Simulation summary

According to r²SCAN+U, MnTeO2 (R-3m) has an electron occupation of the 3d subshell per manganese atom of 5.1, a manganese 3d band centre (filled states only, Fermi level at zero) of -3.04 eV, an electron occupation of the 5s subshell per tellurium atom of 1.7, a tellurium 5s band centre (filled states only, Fermi level at zero) of -10.57 eV, an electron occupation of the 5p subshell per tellurium atom of 2.9 and a tellurium 5p band centre (filled states only, Fermi level at zero) of -4.21 eV.

At the r²SCAN level, double perovskite Sr2CuTeO6 shows an electron effective mass of 7.60 m₀.

According to r²SCAN, Ta4Mo3Rh (Pmmm) has an electric field gradient (EFG) Vzz at rhodium nuclei of 8.75 ×10²¹ V/m² and an asymmetry parameter η of the Rh EFG tensor of 0.24.

At the r²SCAN shifted to the HSE06 gap level, CsHSO4 (P21/c) shows a refractive index extrapolated to infinite wavelength of 1.54, an optical dielectric constant of 2.37, a n at 589 nm of 1.55, a birefringence Δn at long wavelengths of 0.043, a birefringence Δn at 589 nm of 0.044 and an Abbe number of 81.

At the r²SCAN+rVV10 level, CaY2Te3 (P-3m1) shows an electron occupation of the 4d subshell per yttrium atom of 2.3, an electron occupation of the 5s subshell per tellurium atom of 1.7, a tellurium 5s band centre (filled states only, Fermi level at zero) of -12.78 eV, an electron occupation of the 5p subshell per tellurium atom of 4.8 and a tellurium 5p band centre (filled states only, Fermi level at zero) of -4.42 eV.

At the r²SCAN+rVV10 level, C3H7CdCl2NO2 (Pna21) shows a hull distance of 87 meV/atom, an energy of cohesion of 4.08 eV/atom and a volumetric mass density of 2.67 g/cm³.

At the r²SCAN level, TaVMn2 (Pmma) shows an E_f of -0.09 eV/atom.

According to HSE, C10H24CuN4O14 (P-1) has a calculated minimum direct energy gap of 4.54 eV.

At the r²SCAN level, Li2PtPoO6 (Pnn2) shows a band gap Eg neglecting spin-orbit coupling (r2SCAN) of 0.64 eV.

At the r²SCAN+U level, BiNiAtO6 (P-31c) shows a net magnetization of 0.00 μB/atom.

At the r²SCAN level, LaRhAl (Pnma) shows an electron occupation of the 3p subshell per aluminum atom of 1.9 and an aluminum 3p band centre (filled states only, Fermi level at zero) of -2.61 eV.

At the r²SCAN+rVV10 level, C13H16N6O (P-1) shows an electric field gradient (EFG) Vzz at oxygen nuclei of 15.6 ×10²¹ V/m², an asymmetry parameter η of the O EFG tensor of 0.92, a magnitude of the O quadrupole coupling constant of 9.64 MHz and a maximum oxygen nuclear quadrupole resonance (NQR) frequency of 2.59 MHz.

According to r²SCAN+U+rVV10, CsAgCo2Cl8 (P1) has a hull distance of 105 meV/atom and a volumetric mass density of 3.40 g/cm³.

At the r²SCAN+rVV10 shifted to the HSE06 gap level, CsRb4P4 (C2/m) shows a calculated energy difference ΔE (absorption onset minus band gap) of 0.40 eV, a direct-transition absorption onset at α = 10 × 10⁴ cm⁻¹ of 0.92 eV, a direct-transition absorption coefficient α(589 nm) of 1.9 per μm and an ideal solar cell efficiency η (thickness L = 0.5 μm, direct absorption) of 11.4 %.

At the r²SCAN+U level, Mn5OF11 (P1) shows a stiffness coefficient c45 of 1.5 GPa, a stiffness coefficient c46 of -2.6 GPa and a stiffness coefficient c56 of -10.5 GPa.

According to r²SCAN, SrMg2MnSe4 (Cmcm) has a c-axis hole effective mass of 0.55 m₀, a hole effective mass along the a axis of 3.1 m₀ and an effective mass of holes in the b direction of 4.3 m₀.

At the r²SCAN level, La2Pd3AuAs4 (P-4m2) shows a La 5d PDOS at EF (states/eV/La atom) of 0.32, a La 4f PDOS at EF (states/eV/La atom) of 0.12, a Pd 4d PDOS at EF (states/eV/Pd atom) of 0.27, an Au 5d PDOS at EF (states/eV/Au atom) of 0.11, an As 4s PDOS at EF (states/eV/As atom) of 0.036 and an As 4p PDOS at EF (states/eV/As atom) of 0.32.

According to r²SCAN+U, KNiVO4·H2O (Pmn21) has a hole effective mass along the a axis of 3.7 m₀ and a c-axis hole effective mass of 10 m₀.

According to r²SCAN+rVV10, PdIrSe6 (P-1) has a stiffness coefficient c24 of 1.5 GPa, a stiffness coefficient c25 of -2.5 GPa, a stiffness coefficient c26 of -4.3 GPa, a stiffness coefficient c34 of -9.6 GPa, a stiffness coefficient c35 of -22.2 GPa and a stiffness coefficient c36 of -0.7 GPa.

At the r²SCAN level, Sc6ZrSn (P4/mmm) shows a plasma frequency of 1.95 eV, an rms electron group velocity at EF of 2.13 ×10⁵ m/s, a ρλ of 31.2 ×10⁻¹⁶ Ω m², a minimum plasma frequency of 1.54 eV, a largest intraband plasma frequency of 2.58 eV and a ρ × λ (best axis) of 20.3 ×10⁻¹⁶ Ω m².

According to r²SCAN+U shifted to the HSE06 gap, Na3CrSiO4(CO3) (P21/m) has a direct-transition absorption onset at α = 1 × 10⁴ cm⁻¹ of 4.98 eV, a calculated energy difference ΔE (absorption onset minus band gap) of 0.02 eV, a direct-transition absorption onset at α = 10 × 10⁴ cm⁻¹ of 6.21 eV, a direct-transition absorption coefficient α(589 nm) of 0.00 per μm and an ideal solar cell efficiency η (thickness L = 0.5 μm, direct absorption) of 0.0 %.

According to r²SCAN+U, AlCrF5 (Immm) has an electric field gradient (EFG) Vzz at aluminum nuclei of 0.86 ×10²¹ V/m², an asymmetry parameter η of the Al EFG tensor of 0.02, a magnitude of the Al quadrupole coupling constant of 3.06 MHz, a maximum aluminum nuclear quadrupole resonance (NQR) frequency of 0.919 MHz, an electric field gradient (EFG) Vzz at chromium nuclei of 7.36 ×10²¹ V/m² and an asymmetry parameter η of the Cr EFG tensor of 0.33.

At the r²SCAN+rVV10 level, La5RhTe4 (I4/mmm) shows a dip position in the reflection spectrum of 530 nm and a reflectivity at the dip wavelength of 22 %.

According to r²SCAN, Y7S8 (Fm-3m) has an average Bader charge of Y of 1.81 e and an average Bader charge of S of -1.59 e.

At the r²SCAN level, ZrRhPd (Cm) shows an ε2^inter(3 eV) of 22 and an ε2^inter(5 eV) of 13.

According to r²SCAN, YRhIrIn (F-43m) has a reflectivity at 450 nm of 47 %, a reflectivity at 550 nm of 48 %, a reflectivity at 633 nm of 53 % and a reflectivity at 650 nm of 54 %.

According to r²SCAN, SrNiZn3 (Pm-3m) has an electric field gradient (EFG) Vzz at strontium nuclei of 0.00 ×10²¹ V/m², an electric field gradient (EFG) Vzz at nickel nuclei of 0.00 ×10²¹ V/m², an electric field gradient (EFG) Vzz at zinc nuclei of -11.5 ×10²¹ V/m², an asymmetry parameter η of the Zn EFG tensor of 0.00, a magnitude of the Zn quadrupole coupling constant of 33.9 MHz and a maximum zinc nuclear quadrupole resonance (NQR) frequency of 10.2 MHz.

At the r²SCAN level, Nb6FeRu5 (C2/m) shows a plasma frequency of 3.02 eV, an rms electron group velocity at EF of 2.37 ×10⁵ m/s, a ρλ of 14.6 ×10⁻¹⁶ Ω m², a minimum plasma frequency of 2.41 eV, a largest intraband plasma frequency of 3.34 eV and a ρ × λ (best axis) of 12.5 ×10⁻¹⁶ Ω m².

At the r²SCAN level, Fr2PtH6 (Fm-3m) shows an electron effective mass of 1.10 m₀.

According to r²SCAN+rVV10, K3TlBr6 (P21/c) has an electron effective mass of 1.70 m₀.

At the r²SCAN+rVV10 level, SbCl5 (P63/mmc) shows an E_f of -0.88 eV/atom.

According to r²SCAN, ordered Ba0.5Sr0.5Mg (P4/mmm) has a reflectivity at 450 nm of 53 %, a reflectivity at 550 nm of 55 %, a reflectivity at 633 nm of 49 % and a reflectivity at 650 nm of 49 %.